Calculated properties

formula; space group; method; electronic permittivity by r2SCAN
La2Ga4O9; Pbam; r²SCAN; 3.89
K5La4Si4O16F; I-4; r²SCAN; 3.11